Computed values

Within GGA-PBEsol, Zn₄BeSe₅ (I4̄) is found to have an E_f of -0.69 eV per atom.
BiIn₄Ag₂SbSe₄ (C222) was studied in BEEF-vdW, where its E_f equals -0.25 eV per atom.
Within r²SCAN, AlInPSb (P3m1) is found to have an E_f of -0.26 eV per atom.
GaMo₂C (R3̄m) was studied in r2SCAN+SOC (remark: doubtful: it includes the strain energy of another functional's geometry), where its E_f equals -0.06 eV per atom.
Within PET-OMat-S (machine-learned potential), Sb4SSeTe4 (R3m) (remark: doubtful: it includes the strain energy of another functional's geometry) is found to have an E_f of -0.15 eV per atom.
Within r2SCAN+SOC, InAuSc (P6̄2m) (remark: doubtful: it includes the strain energy of another functional's geometry) is found to have an E_f of -0.78 eV per atom.
Zr₅VC₆ (C2/m) was studied in r²SCAN, where its E_f equals -0.91 eV per atom.
FeCaN₃ (Cmcm) was studied in GGA-PBEsol, where its E_f equals -0.46 eV per atom.
Within MACE-MPA-0 (machine-learned potential), Nb₂TaCN₂ (P3̄m1) is found to have an E_f of -0.85 eV per atom.
Ni2Cu4SnBi7 (Pm) was studied in r²SCAN, where its E_f equals 0.14 eV per atom.
Within r²SCAN, ZrPtAl (P-62m) (remark: doubtful: it relaxed to a cell whose proportions differ from the given one's by over 8%) is found to have an E_f of -1.15 eV per atom.
Al₃In₄NP₆ (R3m) was studied in PET-OMat-S (machine-learned potential), where its E_f equals -0.29 eV per atom.
SnRu₄Nb₃ (R3̄m) was studied in GGA-PBEsol, where its E_f equals -0.22 eV per atom.
Within MS-B86bl, SrLaAgZn (Cm) (remark: doubtful: it includes the strain energy of another functional's geometry) is found to have an E_f of -0.22 eV per atom.
Within SCAN+rVV10, Bi₂CdMgNaCs (Pmm2) (remark: doubtful: it includes the strain energy of another functional's geometry) is found to have an E_f of -0.43 eV per atom.
ReGe (P2₁3) was studied in rMS-RPBEl (remark: doubtful: it includes the strain energy of another functional's geometry), where its E_f equals 0.10 eV per atom.
NiFeHfSi₂ (Cccm) was studied in r²SCAN, where its E_f equals -0.62 eV per atom.
LiEuP (P6₃/mmc) was studied in PET-OMat-S (machine-learned potential), where its E_f equals -1.04 eV per atom.
Within GGA-PBEsol, ScBiCu₂Se₄ (Amm2) is found to have an E_f of -0.54 eV per atom.
Within SOGGA, Nb₃Se₂ (I4/mmm) (remark: doubtful: it includes the strain energy of another functional's geometry) is found to have an E_f of -0.65 eV per atom.
NbHf₃Se₈ (P6̄m2) was studied in LDA (remark: doubtful: it includes the strain energy of another functional's geometry), where its E_f equals -1.07 eV per atom.
Within HSE06, Cd₂Cu₂Ba₂S₅ (C2/m) is found to have an E_f of -1.22 eV per atom.
Within SevenNet-l3i5 (machine-learned potential), Hg₂SnPb₂S₅ (R3m) is found to have an E_f of -0.28 eV per atom.
Within AM05, VGaO₄ (I4₁/amd) (remark: doubtful: it includes the strain energy of another functional's geometry) is found to have an E_f of -1.98 eV per atom.
Mo₂CaO₅ (Pmmn) was studied in GGA-PBEsol, where its E_f equals -2.08 eV per atom.
Within GGA-PBEsol, Mo₄Cr₇HfV₂Ta₂ (I4̄2m) is found to have an E_f of 0.07 eV per atom.
Within GGA-PBEsol, Al₇P₂As₃Sb₂ (Cm) is found to have an E_f of -0.35 eV per atom.
Mn₃PdPt₂ (P3m1) was studied in LDA (remark: not the ground state; doubtful: it includes the strain energy of another functional's geometry), where its E_f equals 0.34 eV per atom.
LiAg₈ (P3̄m1) was studied in vdW-DF-cx (remark: doubtful: it includes the strain energy of another functional's geometry), where its E_f equals -0.02 eV per atom.
Within r2SCAN+rVV10, Zr₃S₄Te₂ (P3̄m1) (remark: doubtful: it includes the strain energy of another functional's geometry) is found to have an E_f of -1.58 eV per atom.
LaCoGeN (P4/nmm) was studied in HSE06 (remark: doubtful: it includes the strain energy of another functional's geometry), where its E_f equals -0.75 eV per atom.
Within optPBE-vdW, Pb₃ZrPd₂ (Fmm2) is found to have an E_f of -0.17 eV per atom.